When the (10-10) surface of HfZr2 (space group P6/mmm) (12.9 Å film) is calculated with HSE06, the DOS within ~0.2 eV of E$_F$ is 0.666 states/eV per atom.